Calculated properties

| compound | space group | case | measured | method | remark | enthalpy of formation [eV per atom] |
|---|---|---|---|---|---|---|
| CdZn3S2Te2 | P3m1 | - | - | r²SCAN | - | -0.6 |
| WMoO$_6$ | Fm$\bar{3}$m, #225 | 1/1 superlattice | - | revPBE | - | -2.0 |
| RhPdCu$_6$N$_2$ | P4/mmm, #123 | 1/1 superlattice | - | MACE-MPA-0 (machine-learned potential) | - | 0.2 |
| TaNbSe2Te2 | P3m1 | - | - | r2SCAN+D3(BJ) | - | -0.7 |
| CoMnY | Imma, #74 | - | - | RPBE | doubtful: it includes the strain energy of another functional's geometry | 0.0 |
| cubic perovskite AlLaO$_3$ | - | - | La2Al2O6 (R-3c): formation enthalpy = -3588 kJ/mol (298 K) | PBE | - | -3.3 |
| Au$_3$Sc | P6$_3$/mmc, #194 | - | - | MACE-MPA-0 (machine-learned potential) | - | -0.6 |
| InAlSc$_2$N$_4$ | Pmma, #51 | 2/2 superlattice | - | PBEsol | - | -1.2 |
| TiZrSiGe | Pm, #6 | 1/1 superlattice | - | PBE | - | -0.8 |
| Bi$_2$Mg$_2$Sr | P$\bar{3}$m1, #164 | - | - | MACE-MPA-0 (machine-learned potential) | - | -0.6 |
| Ca2ScReO6 | Fm-3m | - | - | PBEsol | - | -2.7 |
| Ni$_3$Co$_3$Fe$_2$ | P$\bar{4}$m2, #115 | - | - | r2SCAN+rVV10 | doubtful: it includes the strain energy of another functional's geometry | -0.1 |
| SrGe$_2$ | P6/mmm, #191 | - | - | PBE+D3(BJ) | doubtful: it includes the strain energy of another functional's geometry | -0.5 |
| Ti$_2$Te$_2$P | - | freestanding sheet | - | rev-vdW-DF2 | - | -0.9 |
| SnSiGe$_2$ | P3m1, #156 | - | - | PBEsol | - | 0.1 |
| Au$_2$Ag$_2$Pt | P2/m, #10 | 1/1 superlattice | - | PET-OMat-S (machine-learned potential) | - | -0.1 |
| GaS | - | freestanding sheet | - | optB88-vdW | - | -0.8 |
| MoWSe$_4$ | P$\bar{6}$m2, #187 | - | - | rev-vdW-DF2 | - | -0.6 |
| NbTaLiNaO$_6$ | R3, #146 | 2/2 superlattice | - | PBEsol | - | -2.7 |
| GaInNAs | Pmm2, #25 | - | - | MACE-MPA-0 (machine-learned potential) | doubtful: it relaxed to a cell whose proportions differ from the given one's by over 8% | -0.1 |
| ScLiSeS | P$\bar{6}$m2, #187 | 1/1 superlattice | - | PBEsol | - | -1.5 |
| Fe2CuNi | P4/mmm | - | - | MACE-MPA-0 (machine-learned potential) | - | 0.0 |
| GaTe | - | freestanding sheet | - | LDA | doubtful: it includes the strain energy of another functional's geometry | -0.3 |
| RuZrPbSnO$_6$ | R3m, #160 | 2/2 superlattice | - | MACE-MPA-0 (machine-learned potential) | - | -1.8 |